harmonic transition-state theory on optB88-vdW//rev-vdW-DF2 gives the reaction Si2H6* → SiH3SiH2* + H* on Si-terminated NiSi2(111) precovered with 5.2 CH2CHCH2 per nm² (1.15 nm² cell) (remark: the same calculation in rev-vdW-DF2 missed its lab check on clean surfaces' barriers; the layer has a lower arrangement that the search missed; the surface itself rearranges; counts from the reactant's rearranged layer; the search may have missed a lower arrangement of the layer) a log10 of the reaction probability per collision from the gas (300 °C, if the layer doesn't block it) of -12.0.
ωB97X-D3(BJ) gives the Sn(CH$_3$)$_2$Cl$_2$ + Al(CH$_3$)$_3$ → Sn(CH$_3$)$_3$Cl + Al(CH$_3$)$_2$Cl ligand-exchange transition state in the gas phase (on the singlet potential energy surface) a Sn-Cl distance (breaking bond) of 2.49 Å, a Sn-Cl Mayer bond order (breaking bond) of 0.62, a Al-C distance (breaking bond) of 2.01 Å, a Al-C Mayer bond order (breaking bond) of 0.85, a Sn-C distance (forming bond) of 2.88 Å and a Sn-C Mayer bond order (forming bond) of 0.25.
r2SCAN predicts that Si_Ru at the Σ5 (310)[001] STGB of CsCl-type RuAl (solute on the Ru site 0.6 Å away from the interface plane, boundary area of 0.84 nm² per solute atom) (remark: not checked against measurements) has a segregation energy from a substitutional site in bulk RuAl (negative if bound) of 0.19 eV.
HSE06 ΔSCF on r2SCAN+rVV10 geometries predicts that a surface O atom (bonded to 3 Mg, and to Ti of the adsorbate; 0.1 Å above the adsorbate-free surface's top heavy atom) beside the adsorbed product of the step O-H* + TiCl4 → O-TiCl3* + HCl on hydroxylated MgO(111), with 13.1 bridging OH per nm² (coverage 1.09 per nm²) (remark: its lab check passed, but had no case like this; the product may have lower forms) has a core-level O 1s binding energy (from the vacuum level of the adsorbate-free surface, calibrated to one measured line) of 532.81 eV and a core-level O 1s binding-energy shift (relative to the substrate's own line) of 0.73 eV.
harmonic transition-state theory on rev-vdW-DF2 predicts that the reaction Ru(CH2CHCH2)2(cod)* → Ru(CH2CHCH2)(CH2CCH2)(cod)* + H* on Ru(0001) precovered with 10.1 H per nm² (1.59 nm² cell, cod: 1,5-cyclooctadiene) (remark: this method missed its lab check on clean surfaces' barriers; the search may have missed a lower arrangement of the layer; may be too fast, as any rise to the separated fragments isn't counted) has a log10 of the forward rate constant in s⁻¹ (200 °C) of 5.8, a log10 of the forward rate constant in s⁻¹ (300 °C) of 7.0 and a log10 of the forward rate constant in s⁻¹ (400 °C) of 7.9.
r2SCAN+rVV10 gives HfO$_2$ (polar orthorhombic, Pca2_1) co-doped with Y on 6.25% and Ce on 3.12% of cation sites, with charge-compensating vacancies on 1.56% of the O sublattice (fully relaxed Hf$_{29}$Y$_2$CeO$_{63}$ supercell, one special quasi-random structure) (remark: not checked against measurements) a Hill bulk modulus of 218 GPa and a Hill shear modulus of 108 GPa.
RPBE gives Zr/Al(111) (single adatom) (remark: the same calculation in r2SCAN+rVV10 missed its lab check on metal adatoms) an adsorption energy from the free atom (negative if bound) of -3.895 eV.
r2SCAN gives a Zn atom (neighbours O at 1.90, 1.95, 2.02 and 2.41 Å; nearest metal Zn at 2.74 Å; 3.15 Å from the defect) at an O vacancy with one H 2.2 Å away (charge 0; as H on metal; the missing O was bonded to 4 Zn; the metals nearest to the vacant site are Zn at 1.5 Å, Zn at 2.3 Å, Zn at 2.9 Å, Zn at 3.1 Å and Zn at 3.2 Å) in amorphous InGaZnO_x (In/Ga/Zn molar ratio 1/1/4) (remark: not checked against measurements; a learned potential made the glass; it may ionize in a larger cell; the isotropic part lacks core polarization; this form is never the stable one in HSE06) an isotropic ⁶⁷Zn hyperfine coupling of 32.4 MHz, a principal ⁶⁷Zn hyperfine value (smallest in size) of 28.1 MHz, a principal ⁶⁷Zn hyperfine value (middle in size) of 32.8 MHz and a principal ⁶⁷Zn hyperfine value (largest in size) of 36.1 MHz.
r2SCAN on HSE06 geometries predicts that N on C's site next to a vacancy of C in C (Fd-3m) (charge 0, spin 1/2, about Cs symmetry, nucleus: C with 4 C at 1.54 to 1.56 Å, 2.43 Å from the atom with the most spin, mean of 2 alike) (remark: may be spin-contaminated; in a test radical the isotropic part was over 25% off the all-electron value) has an isotropic ¹³C hyperfine coupling a of 35.4 MHz and an axial ¹³C hyperfine coupling b (A∥ = a + 2b) of 4.98 MHz.
HSE06 gives the $\mathrm{N_{O}}$–$\mathrm{La_{Hf}}$ complex in hafnium(IV) silicate (No. 141) (ground-state structure at each charge state q) (remark: the pair may not be bound; not checked against measurements) a transition level above valence band (-1/-2) of 3.07 eV, a pressure coefficient of the transition level's height above the valence band (-1/-2) of 10 meV/GPa and a pressure coefficient of the transition level's depth below the conduction band (-1/-2) of 14 meV/GPa.
r2SCAN gives an In atom (bonded to 5 O; 2.97 Å from the defect) at an O vacancy (charge +2; the missing O was bonded to 4 In; nearest metals In at 2.2 Å, In at 2.2 Å, In at 2.4 Å, In at 2.4 Å and In at 3.0 Å) in amorphous ternary oxide containing indium and zinc in a mole ratio of 5 to 1 (remark: not checked against measurements; a learned potential made the glass; without the cell's charged background, about 0.2 eV higher per unit of positive charge; with the core hole its sign may differ) an initial-state In 1s binding-energy shift (relative to its element's mean in the defect-free film) of 0.14 eV and an initial-state In 1s binding-energy shift (relative to the same atom without the defect) of 0.08 eV.
HSE06 gives the $\mathrm{N_{i}}$–$\mathrm{Sc_{Ga}}$ complex in gallium mononitride (charge +2, spin 1/2, about Cs symmetry, nucleus: Ga with 3 N at 1.87 Å, 2.56 Å from the atom with the most spin) a quadrupole coupling eQVzz/h of ⁶⁹Ga of 108 MHz, a field-gradient asymmetry η of 0.05, a net spin on the atom (in its Voronoi cell) of -0.001 electrons and a net p spin on the atom (in its PAW sphere) of -0.001 electrons.
rev-vdW-DF2 predicts that the reaction CH3CH2C* → CH3CHC* + H* on Al/Cu-terminated θ-CuAl2(101) (remark: this method missed its lab check) has an activation barrier from the adsorbed reactant of 0.98 eV.
ωB97M-V//ωB97X-D3(BJ) predicts that bond scission in a free MoF$_5$(NiPr$_2$) molecule to form MoF$_5$ and NiPr$_2$ (remark: not checked against measurements) has a bond dissociation energy at 0 K of 1.80 eV.
binary-encounter-Bethe (BEB) theory on G0W0 levels//ωB97X-D3(BJ) predicts that gaseous TiCp(NH2)3 (name: triamido(cyclopentadienyl)titanium) (remark: not checked against measurements) has a total electron-impact ionization cross section at 10 eV of 0.792 Å², a total electron-impact ionization cross section at 12 eV of 2.31 Å², a total electron-impact ionization cross section at 15 eV of 5.32 Å², a total electron-impact ionization cross section at 20 eV of 10.8 Å², a total electron-impact ionization cross section at 30 eV of 18.3 Å² and a total electron-impact ionization cross section at 50 eV of 24.4 Å².
transition-state theory on r2SCAN+rVV10 with RPBE's prefactor predicts that a single Ta adatom at an A step (with a square microfacet) of Ni(111) (remark: this method missed its lab check on barriers; the adatom is metastable, as it's lower once it enters or rearranges the surface; the prefactor is assumed, and may be tenfold off; only a scale, as the barrier is under 3 kT) has a rate per path of descending the step by exchange (25 °C) of 1.2e+12 s⁻¹, a rate per path of descending the step by exchange (100 °C) of 1.4e+12 s⁻¹, a rate per path of descending the step by exchange (250 °C) of 1.6e+12 s⁻¹ and a rate per path of descending the step by exchange (400 °C) of 1.8e+12 s⁻¹.
HSE06 gives Ga on As's site near the interface of HfO2 on GaAs(110) (1.1 Å into the GaAs from interface 1, the upper (110) face of GaAs against HfO2, at a site bonded to 3 Ga + 1 Hf) (remark: one site in one model; not converged with the cell's size; this method missed its lab check; includes rebonding) a vertical level above valence band of GaAs (charge 0 to -1) of 1.59 eV, a relaxation energy after the vertical transition (charge 0 to -1) of 0.60 eV, a vertical level above valence band of GaAs (charge -1 to 0) of 0.38 eV, a relaxation energy after the vertical transition (charge -1 to 0) of 0.61 eV and a mass-weighted displacement ΔQ between the charge states (0/-1) of 18.4 amu^½ Å.
B3LYP-D4/C-PCM gives the first intermediate in the aqueous cleavage of the Si-O bond of Si(CH2OH)(OH)2-OSiH3 (a cluster model of a low-k film or a silane's monolayer) by HF with H3O⁺ (3 further explicit waters, etchant at 1 mol/L, its parts already together, associative path; at this point: adduct) a Si-O distance (bond to the leaving group) of 1.821 Å, a Si-F distance (new bond) of 1.734 Å and an angle between the new bond and the bond to the leaving group of 178 degrees.
r2SCAN+rVV10 gives the $\mathrm{Au_{i}}$ defect in 2H-molybdenum(IV) telluride (No. 194) a Bader charge of the Au atom (defect charge +1) of -0.31 e, a Bader charge of the Au atom (defect charge 0) of -0.25 e and a Bader charge of the Au atom (defect charge -1) of -0.36 e.
HSE06 gives a Ge dangling bond (backed by two Si and one Ge) with N in place of the Ge near the interface of SiO2 on relaxed Si0.25Ge0.75(001) (1.4 Å deep in Si$_{0.25}$Ge$_{0.75}$, measured from interface 1) (remark: one site in one model; this method missed its lab check) an isotropic Ge-73 hyperfine coupling of the atom with the most spin (charge state +1) of -134.9 MHz.
r2SCAN gives a Zn atom (bonded to 4 O; to 5 O without the defect; 2.92 Å from the defect) at interstitial H (charge +1; as a hydroxyl; nearest metals Ga at 2.3 Å, Ga at 2.8 Å, Ga at 2.9 Å, Zn at 2.9 Å and Ga at 3.1 Å) in amorphous Ga-Zn oxide (Ga:Zn = 5:1) (remark: such values missed their lab check; a learned potential made the glass) a quadrupole coupling C_Q of ⁶⁷Zn of 26.7 MHz and a field-gradient asymmetry η of 0.54.
harmonic transition-state theory on r2SCAN+rVV10//rev-vdW-DF2 predicts that bromine transfer from adsorbed SiBrI$_3$ to the Si-terminated (10$\bar{1}$1) surface of hexagonal MoSi$_2$ to form adsorbed SiI$_3$ (remark: the same calculation in rev-vdW-DF2 missed its lab check on barriers; the surface itself rearranges; an adsorbate has partly split) has a log10 of the backward rate constant in s⁻¹ (300 °C, per site at unit coverages) of -9.2.
r2SCAN+rVV10 gives the etch step (*O)Si(OH)3 + H2O(g) + H2O(g) → *OH + H2O(g) + Si(OH)4(g) (H2O breaking the last Si-O back bond, with a second H2O as the proton's relay; once the site has reacted with 2 H2O) on a-SiO$_2$ surface with OH coverage of 4.1 nm⁻² (initial coordination shell of the reacting Si: 4 O at 1.62, 1.63, 1.63 and 1.63 Å, scissile bond 1.63 Å, supercell area 1.45 nm²) (remark: one patch of a glass that a learned potential made; one site of one small amorphous model; the saddle may be that of another motion; the surface is metastable, as it has a lower form; so low a frequency is only rough) a lower bound on the transition state's imaginary frequency of 67 cm-1.
binary-encounter-Bethe (BEB) theory on G0W0 levels//ωB97X-D3(BJ) predicts that gaseous S(OiPr)2 (name: diisopropoxosulfur) (remark: not checked against measurements) has an electron energy at the peak of the ionization cross section of 76 eV.